Relaxed structures from a DFT study of these cases:
- a layer of atomic N on the Al-terminated NiAl(100) surface; 4.5 N atoms/nm²
- subsurface interstitial N under the Al-terminated NiAl(100) surface
- inward diffusion of N at the Al-terminated NiAl(100) surface
- outward diffusion of N at the Al-terminated NiAl(100) surface
- the transition state for diffusion of N into the Al-terminated NiAl(100) surface

They can include metastable forms, forms that only their symmetry keeps from distorting, and reference structures, such as a clean host or a free molecule. Many lattices were held, and may come from another functional. Learned potentials proposed many of the starting structures, and made any amorphous part.

A slab (40 Al, 3 N and 32 Ni atoms), relaxed in rev-vdW-DF2 with the first 24 atoms held:
75
Lattice="8.1419 0 0 0 8.1419 0 0 0 25" pbc="T T F"
Al 2.035 0 5.5
Al 6.106 0 5.5
Al 0 2.035 5.5
Al 4.071 2.035 5.5
Al 2.035 4.071 5.5
Al 6.106 4.071 5.5
Al 0 6.106 5.5
Al 4.071 6.106 5.5
Ni 0 0 6.939
Ni 4.071 0 6.939
Ni 2.035 2.035 6.939
Ni 6.106 2.035 6.939
Ni 0 4.071 6.939
Ni 4.071 4.071 6.939
Ni 2.035 6.106 6.939
Ni 6.106 6.106 6.939
Al 2.035 0 8.379
Al 6.106 0 8.379
Al 0 2.035 8.379
Al 4.071 2.035 8.379
Al 2.035 4.071 8.379
Al 6.106 4.071 8.379
Al 0 6.106 8.379
Al 4.071 6.106 8.379
Ni 4.078 0.014 9.846
Ni 8.138 0.012 9.832
Ni 2.045 2.031 9.833
Ni 6.114 2.035 9.835
Ni 4.078 4.065 9.834
Ni 8.137 4.054 9.837
Ni 6.088 6.107 9.843
Ni 2.025 6.106 9.862
Al 8.087 6.103 11.241
Al 2.049 0.04 11.281
Al 6.106 0.002 11.275
Al 0.026 2.028 11.279
Al 4.072 2.039 11.28
Al 2.039 4.023 11.266
Al 6.108 4.068 11.263
Al 4.077 6.124 11.266
Ni 1.957 6.09 12.467
Ni 6.153 2.046 12.674
Ni 4.106 4.083 12.703
Ni 8.124 4.062 12.724
Ni 6.107 6.09 12.713
Ni 8.137 8.129 12.71
Ni 4.112 0.04 12.762
Ni 2.029 2.039 12.797
Al 4.164 2.107 14.121
Al 3.999 6.101 14.123
Al 6.182 0.011 14.158
Al 8.119 2.02 14.205
Al 6.12 4.049 14.193
Al 2.006 4.144 14.217
Al 1.975 8.05 14.238
Al 8.13 6.093 14.27
N 2.053 6.095 14.45
Ni 4.152 0.105 15.396
Ni 2.14 2.04 15.399
Ni 5.913 6.085 15.601
Ni 4.157 3.996 15.746
Ni 6.147 2.022 15.787
Ni 8.006 4.077 15.779
Ni 7.985 8.072 15.894
Ni 1.5 6.108 16.407
Al 0.107 2.024 17.011
Al 2.048 3.94 17.042
Al 3.858 6.219 16.96
Al 3.983 1.958 17.127
Al 5.918 8.118 17.122
Al 2.075 0.115 17.2
Al 6.008 3.994 17.238
Al 7.607 6.041 17.418
N 4.024 8.137 17.542
N 1.999 2.049 17.569

A slab (40 Al, 3 N and 32 Ni atoms), relaxed in rev-vdW-DF2 with the first 24 atoms held:
75
Lattice="8.1419 0 0 0 8.1419 0 0 0 25" pbc="T T F"
Al 2.035 0 5.5
Al 6.106 0 5.5
Al 0 2.035 5.5
Al 4.071 2.035 5.5
Al 2.035 4.071 5.5
Al 6.106 4.071 5.5
Al 0 6.106 5.5
Al 4.071 6.106 5.5
Ni 0 0 6.939
Ni 4.071 0 6.939
Ni 2.035 2.035 6.939
Ni 6.106 2.035 6.939
Ni 0 4.071 6.939
Ni 4.071 4.071 6.939
Ni 2.035 6.106 6.939
Ni 6.106 6.106 6.939
Al 2.035 0 8.379
Al 6.106 0 8.379
Al 0 2.035 8.379
Al 4.071 2.035 8.379
Al 2.035 4.071 8.379
Al 6.106 4.071 8.379
Al 0 6.106 8.379
Al 4.071 6.106 8.379
Ni 0.002 0.008 9.834
Ni 6.103 2.034 9.835
Ni 0.003 4.056 9.831
Ni 4.07 4.068 9.835
Ni 2.043 6.109 9.834
Ni 6.091 6.109 9.831
Ni 4.072 0.005 9.85
Ni 2.041 2.036 9.85
Al 8.134 6.098 11.226
Al 2.055 0.02 11.277
Al 6.096 0.016 11.273
Al 0.003 2.03 11.28
Al 4.079 2.043 11.293
Al 2.051 4.06 11.273
Al 6.092 4.056 11.262
Al 4.065 6.109 11.279
Ni 8.131 4.091 12.647
Ni 1.989 6.109 12.641
Ni 6.127 6.095 12.647
Ni 0.003 8.096 12.642
Ni 4.095 0.044 12.773
Ni 2.08 2.059 12.774
Ni 6.09 2.05 12.767
Ni 4.085 4.054 12.767
Al 0.006 2.015 14.083
Al 1.962 4.144 14.145
Al 4.05 6.112 14.081
Al 1.991 8.096 14.132
Al 6.179 8.067 14.145
Al 6.138 4.103 14.156
Al 8.126 6.09 14.188
Al 4.153 2.116 14.345
Ni 1.958 2.042 15.384
Ni 4.079 8.064 15.384
Ni 6.384 1.829 15.627
Ni 3.866 4.349 15.626
Ni 8.041 4.051 15.746
Ni 6.086 6.005 15.745
Ni 1.962 6.147 15.797
Ni 0.041 8.068 15.796
N 4.694 2.659 16.224
Al 2.186 0.148 17.001
Al 1.96 3.99 17.02
Al 6.028 8.065 17.019
Al 0.114 2.011 17.091
Al 5.92 3.884 17.114
Al 8.071 6.036 17.102
Al 4.047 6.221 17.091
N 4.122 0.01 17.57
N 2.045 2.084 17.57
Al 3.989 1.954 17.807

A slab (40 Al, 3 N and 32 Ni atoms), relaxed in rev-vdW-DF2 with the first 24 atoms held:
75
Lattice="8.1419 0 0 0 8.1419 0 0 0 25" pbc="T T F"
Al 2.035 0 5.5
Al 6.106 0 5.5
Al 0 2.035 5.5
Al 4.071 2.035 5.5
Al 2.035 4.071 5.5
Al 6.106 4.071 5.5
Al 0 6.106 5.5
Al 4.071 6.106 5.5
Ni 0 0 6.939
Ni 4.071 0 6.939
Ni 2.035 2.035 6.939
Ni 6.106 2.035 6.939
Ni 0 4.071 6.939
Ni 4.071 4.071 6.939
Ni 2.035 6.106 6.939
Ni 6.106 6.106 6.939
Al 2.035 0 8.379
Al 6.106 0 8.379
Al 0 2.035 8.379
Al 4.071 2.035 8.379
Al 2.035 4.071 8.379
Al 6.106 4.071 8.379
Al 0 6.106 8.379
Al 4.071 6.106 8.379
Ni 4.067 0.005 9.843
Ni 8.138 0.002 9.835
Ni 2.04 2.031 9.842
Ni 6.102 2.039 9.826
Ni 0.005 4.066 9.839
Ni 4.074 4.067 9.826
Ni 2.037 6.102 9.835
Ni 6.1 6.112 9.839
Al 2.036 0.001 11.275
Al 6.092 0.016 11.271
Al 0.004 2.031 11.272
Al 4.071 2.035 11.284
Al 2.05 4.056 11.271
Al 6.108 4.074 11.263
Al 4.066 6.11 11.272
Al 8.136 6.103 11.26
Ni 2.027 2.029 12.745
Ni 6.123 2.067 12.714
Ni 0.007 4.072 12.683
Ni 4.1 4.086 12.715
Ni 2.019 6.083 12.676
Ni 6.106 6.114 12.684
Ni 4.064 8.133 12.745
Ni 8.12 8.128 12.677
Al 6.128 0.026 14.146
Al 4.128 2.091 14.146
Al 2.058 4.093 14.147
Al 1.967 8.073 14.128
Al 8.106 2.025 14.159
Al 6.135 4.099 14.167
Al 4.056 6.071 14.157
Al 8.135 6.099 14.163
Ni 4.028 0.05 15.395
Ni 2.089 1.99 15.395
Ni 0.018 4.07 15.639
Ni 6.101 6.127 15.629
Ni 1.989 6.048 15.732
Ni 8.084 8.099 15.73
Ni 6.127 2.081 15.771
Ni 4.116 4.087 15.767
Al 0.119 2.008 16.965
Al 2.017 3.945 16.967
Al 4.042 6.222 16.965
Al 2.034 8.14 17.029
Al 5.983 8.121 16.968
Al 0.021 6.132 17.105
Al 6.322 4.296 17.159
Al 3.826 1.787 17.293
N 5.072 3.032 17.322
N 1.962 2.027 17.574
N 4.066 8.065 17.575
